We ran PET-OMat-S+D3(BJ) (machine-learned potential) on C₁₀F₈ (#14) (+1.6% uniaxial deformation along [010]) and found that its energy relative to the unstrained cell is 0.018 meV/atom and its uniaxial stress, positive in tension is 0.045 GPa.
We ran PBEsol on Ca2PtNiO6 (R-3) and found that its theoretical smallest direct gap is 0.359 eV.
We ran rVV10 on ordered Hf₀.₈Ti₀.₂S₀.₂Se₁.₈ (#156) and found that its theoretical smallest direct gap is 0.158 eV.
When Pt₃ReSi₄Y₂ (#115) is calculated with PBEsol+SOC, the density of states within about 0.2 eV of the Fermi level is 0.382 states/eV per atom.
We ran PBEsol on Cu₄LaSi₄Y (#65) and found that its volume is 15.9 Å³ per atom.
When Ti3Al (Pm-3n) is calculated with SG4, the formation energy is -0.23 eV per atom. In experiments on Ti3Al (ε), the formation enthalpy is -110 kJ/mol.
When TaWSSe3 (P-3m1) (at 2 GPa) is calculated with r2SCAN+D3(BJ), the lattice constant a is 3.317 Å, the lattice constant c is 25.01 Å, the density is 8.833 g/cm³, the mean distance to the nearest neighbour is 2.511 Å, the shortest distance from W to its first shell of neighbours is 2.429 Å and the longest distance from W to its first shell of neighbours is 2.536 Å.
We ran DD-r2SCANH on O₈Se₃Te (#6) (+1% uniaxial deformation along [010]) and found that its theoretical band gap is 5.60 eV.
When Co₂Ge₂PdPt (#156) is calculated with PET-OMat-S (machine-learned potential), the bulk modulus is 135 GPa.
We ran PBEsol on AgBaCuO₄Sr (#47) and found that its volume is 14.6 Å³ per atom.
We ran rev-vdW-DF2 on BiCaNPb₂ (#123) and found that its density of states within about 0.2 eV of the Fermi level is 0.383 states/eV per atom.
We ran SOGGA on Cu2C3S3 (P-1) (remark: doubtful: it includes the strain energy of another functional's geometry) and found that its formation energy is 0.06 eV per atom.